Computed values

Calculations on CuAsS$_{2}$ (space group Pnma) with MPB, on r²SCAN+rVV10 with the gap of HSE06 yield a smallest centre-to-centre separation of a waveguide pair at λ = 1550 nm of 959 nm.